We ran ωB97M-V//ωB97X-D3(BJ) on gaseous Ni(CH3N(CH3)NH)Cl (remark: a ground state's spin is unsure) and found that its singlet–triplet gap (E_S − E_T) is 2.1 kJ/mol.
We ran TASK on near-interface Al_Ga in an a-Al2O3/a-InGaZnO4 stack (at a depth of 0.3 Å in amorphous InGaZnO4 from interface 2, 5-fold coordinated by O) (remark: one site in one model; involves a charge at which the stack's own anions bond to each other; not converged with the cell's size; the same calculation in HSE06 missed its lab check) and found that its effective correlation energy U_eff at charge state +1 is 0.23 eV.
We ran r²SCAN on an In atom (bonded to 5 O; 3.37 Å from the defect) at an O vacancy (charge 0; the missing O was bonded to 1 In and 2 Zn; nearest metals Zn at 1.8 Å, In at 1.8 Å, Zn at 1.8 Å, In at 3.4 Å and In at 3.4 Å) in amorphous In-Ga-Zn-O (In:Ga:Zn = 1:3:2) (remark: such values missed their lab check, which had only other elements; a learned potential made the glass) and found that its quadrupole coupling constant C_Q of ¹¹⁵In is -221 MHz and its quadrupolar asymmetry is 0.62.
When the band of the antisymmetric N-H stretch of NH2 bonded to Hf (one mode per cell) at the reacting site before the step N-Hf(NH2)(NEtMe)2* + NH3 → N-Hf(NH2)2(NEtMe)* + HNEtMe (earlier: Hf(NEtMe)4 binds at N-H and loses NEtMe as HNEtMe, then NH3 replaces the grafted group's NEtMe with NH2, releasing HNEtMe) on β-Si3N4(0001) functionalized with NH2 at 6.0/nm² and NH at 6.0/nm² (1.5 nm² supercell) is calculated with PBEsol, the bond length averaged over the stretching bonds is 1.023 angstrom.
When the Pt(111) surface reaction cyclo[C(CO)CCHCHCH](ad) → cyclo[CCCHCHCH](ad) + CO(ad) is calculated with optB88-vdW//rev-vdW-DF2 (remark: not checked against measurements), the reaction energy with each species adsorbed separately is 0.08 eV.
We ran RPBE on regular Al–O bond, near-interface, Al2O3 on GaN(0001) (1.1 Å into the amorphous Al2O3 from interface 2, the N face, (000-1), of GaN against Al2O3, total charge 0, reaction: Al-O + H2 → Al-H + H-O) (remark: one path at one site in one model; not checked against measurements) and found that its energy change from the isolated neutral site and gaseous H2 to the initial state is 1.21 eV, its transition-state energy relative to the isolated neutral site and gas-phase H2 is 3.03 eV and its final-state energy, E_FS, with the bare neutral site and H2 in the gas phase as the energy zero is 2.74 eV.
When the reactant complex of the gas-phase ligand exchange Mo((CH3)3CN)2(N(CH3)2)2 + SiH2Cl2 → MoH((CH3)3CN)2(N(CH3)2) + SiHCl2N(CH3)2 (singlet state) is calculated with ωB97M-V//ωB97X-D3(BJ) (remark: not checked against measurements), the enthalpy at 298 K with respect to the infinitely separated reactants is -36.7 kJ/mol.
We ran RPBE on Si DB with Si_2O backbonding near the HfSiO4/Si(001) interface (0.7 Å into the Si from interface 1, the upper (001) face of Si against HfSiO4, total charge 0, reaction: Si-H → H in one of that atom's back bonds) (remark: one path at one site in one model; the end is hardly a minimum; the same calculation in HSE06 missed its lab check) and found that its activation energy for the reverse reaction, E_a,r is 0.00 eV and its reaction energy, ΔE is 1.85 eV.
When a Zr–Sn defect pair (Zr_{Hf}–Sn_{Hf}) in monoclinic hafnium oxide (charge -1, spin 1/2, about C1 symmetry, nucleus: Zr with 7 O at 2.02 to 2.27 Å, part of the defect, 3.87 Å from the atom with the most spin) is calculated with HSE06 (remark: this charge is never the stable one), the ⁹¹Zr quadrupole coupling constant C_Q is -26.9 MHz, the η_EFG is 0.51, the spin density integrated over the atom's Voronoi cell is 0.017 electrons, the integrated s spin density inside the atomic PAW sphere is 0.002 electrons and the atomic d spin population ρ_d (PAW sphere) is 0.014 electrons.
When the band of the rock of CH3 bonded to Si (the lower in wavenumber of 2 such; one mode per cell) at the reacting site after the step O-H* + O-SiMe2(NMe2)* → (O)2SiMe2* + HNMe2 (earlier: SiMe2(NMe2)2 binds at O-H and loses NMe2 as HNMe2) on amorphous InGaZnO4 surface carrying 6.9 × 10¹⁴ OH/cm² (1.2 nm² supercell) is calculated with rev-vdW-DF2 (remark: not checked against measurements; one small patch, and a learned potential made the glass; the product may have lower forms), the per-cell infrared absorption intensity for light polarized normal to the surface is 1.6 km/mol.
When tantalum atoms randomly occupying molybdenum lattice sites in Mo (molybdenum) (space group Im-3m) (defect-to-lattice-site ratio 12.0:100, frozen ions, orientationally averaged) is calculated with LDA + Kubo-Greenwood on PBEsol geometries (remark: the extrapolation to zero broadening is over 20% unsure; spin-orbit coupling, which is left out, would probably raise it), the residual resistivity ρ_0 is 4.0 micro-ohm cm and the residual resistivity per unit defect concentration is 0.33 μΩ cm per % of sites.
When Ag on Ga's site in zinc-blende GaAs (space group F-43m) (net spin 2 μB at charge 0 and 1 μB at charge -1) is calculated with DD-r²SCAN, the generalized coordinate change ΔQ, charge states 0/-1 is 1.87 amu^½ Å and the peak atomic displacement for the 0/-1 charge-state pair is 0.06 angstrom.
When a surface Ir atom (bonded to 9 Ir, and to N of the adsorbate; 0.2 Å above the adsorbate-free surface's top heavy atom; one of 3 alike) beside intact adsorbed Ta(NtBu)(NEt2)3 on bare Ir(111) (coverage 0.63 per nm²) is calculated with r²SCAN on r²SCAN+rVV10 geometries, the initial-state Bader charge of Ir (no core hole) is 0.13 e and the Bader charge of Ir with the core hole (hole charge included) is -0.03 e.
We ran r²SCAN on V at the Σ5 (210)[001] symmetric tilt grain boundary in fcc Cu (one solute atom per 0.86 nm²) (remark: this method missed its lab check) and found that its lowest segregation energy, referenced to a substitutional site in bulk Cu (negative values favour segregation) is -0.29 eV.
When the reaction Ni(CH2CHCH2)(Cp)* → Ni(CH2CHCH2)* + (Cp)* on Al/Ni-terminated NiAl(110) precovered with 12.8 Al per nm² (0.94 nm² cell) is calculated with harmonic transition-state theory on optB88-vdW//rev-vdW-DF2 (remark: the same calculation in rev-vdW-DF2 missed its lab check on clean surfaces' barriers; the surface itself rearranges; the barrier may be far too high, as the path may not begin at the reactant's lowest pose; the saddle has no imaginary mode on a rigid slab; DFT didn't follow the whole path), the log10 of the forward rate coefficient in s⁻¹ at 200 °C is 0.2, the log10 of the forward rate coefficient in s⁻¹ at 300 °C is 2.2, the log10 of the forward rate coefficient in s⁻¹ at 400 °C is 3.7 and the log10 of the reverse rate coefficient in s⁻¹ per surface site at 300 °C, for unit coverages of the reacting species is -7.6.
We ran PBE0-D3(BJ)//ωB97X-D3(BJ) on the gas-phase abstraction Zn(C2H5)2 + NH2 → Zn(C2H4)(C2H5) + NH3 (remark: the same calculation in ωB97M-V missed its lab check on activation energies) and found that its Δ‡H at 298 K (doublet PES, referenced to separated reactants) is -39.2 kJ/mol.